Calculated properties

We ran CAM-B3LYP on MgAgInSeS2 (Cm, monoclinic) (remark: doubtful: it includes the strain energy of another functional's geometry) and found that its enthalpy of mixing ΔH_mix from the Cm end members MgAgInSe3 and MgAgInS3 is 12.45 meV per atom.